[DFT (r2SCAN)] a-InGaZnO4, In atom (neighbours O at 2.07, 2.08, 2.15, 2.17 and 2.18 Å; nearest metal In at 3.19 Å; 4.97 Å from the defect) at an O vacancy (charge +1; the missing O was bonded to 2 In, 1 Ga and 1 Zn; nearest metals In at 2.1 Å, In at 2.2 Å, Ga at 2.4 Å, Zn at 2.5 Å and In at 3.2 Å) (remark: not checked against measurements; a learned potential made the glass; this method's Ga and In couplings were 30 to 70% too small in two measured radicals; the isotropic part lacks core polarization; this form is never the stable one in HSE06): a_iso(¹¹⁵In) = 52.0 MHz, principal ¹¹⁵In hyperfine coupling constant of least magnitude = 50.2 MHz, ¹¹⁵In hyperfine coupling tensor principal component (intermediate in magnitude) = 51.1 MHz, principal value of A(¹¹⁵In) with the largest magnitude = 54.8 MHz
[DFT (r2SCAN)] amorphous phase of In-Ga-Zn-O with 1:2:1 cation stoichiometry, In atom (neighbours O at 2.07, 2.11, 2.13, 2.17 and 2.23 Å; nearest metal Ga at 3.09 Å; 5.04 Å from the defect) at an O vacancy holding one H (charge 0; as H on metal; the missing O was bonded to 3 In and 1 Ga; nearest metals Ga at 2.2 Å, In at 2.4 Å, In at 2.5 Å, In at 2.6 Å and Zn at 3.1 Å) (remark: not checked against measurements; a learned potential made the glass; it may ionize in a larger cell; this method's Ga and In couplings were 30 to 70% too small in two measured radicals; the isotropic part lacks core polarization; this form is never the stable one in HSE06): a_iso(¹¹⁵In) = 101 MHz, principal ¹¹⁵In hyperfine coupling constant of least magnitude = 101 MHz, ¹¹⁵In hyperfine coupling tensor principal component (intermediate in magnitude) = 101 MHz, principal value of A(¹¹⁵In) with the largest magnitude = 102 MHz
[HSE06 on r²SCAN geometries] amorphous InZnO_x (In/Zn = 5/1), In atom (neighbours O at 2.12, 2.13, 2.13, 2.15 and 2.18 Å; nearest metal Zn at 2.98 Å; 4.74 Å from the defect) at an O vacancy (charge +1; the missing O was bonded to 1 In and 2 Zn; nearest metals In at 1.7 Å, Zn at 2.1 Å, Zn at 2.7 Å, In at 3.6 Å and In at 3.6 Å) (remark: not checked against measurements; a learned potential made the glass; this method's Ga and In couplings were 30 to 70% too small in two measured radicals; the isotropic part lacks core polarization; this form is never the stable one in HSE06): a_iso(¹¹⁵In) = 66.3 MHz, principal ¹¹⁵In hyperfine coupling constant of least magnitude = 63.5 MHz, ¹¹⁵In hyperfine coupling tensor principal component (intermediate in magnitude) = 63.6 MHz, principal value of A(¹¹⁵In) with the largest magnitude = 71.7 MHz
[LAK on r²SCAN geometries] amorphous phase of In-Ga-Zn-O with 3:2:1 cation stoichiometry, In atom (neighbours O at 2.03, 2.05, 2.17, 2.21, 2.32 and 2.47 Å; nearest metal In at 3.07 Å; 4.85 Å from the defect) at an O vacancy holding two H (charge +1; as H2; the missing O was bonded to 2 In, 1 Ga and 1 Zn; nearest metals Ga at 2.0 Å, Zn at 2.6 Å, In at 2.8 Å, In at 3.1 Å and In at 3.6 Å) (remark: not checked against measurements; a learned potential made the glass; it may ionize in a larger cell; the isotropic part lacks core polarization; this form is never the stable one in HSE06): a_iso(¹¹⁵In) = 170 MHz, principal ¹¹⁵In hyperfine coupling constant of least magnitude = 167 MHz, ¹¹⁵In hyperfine coupling tensor principal component (intermediate in magnitude) = 168 MHz, principal value of A(¹¹⁵In) with the largest magnitude = 175 MHz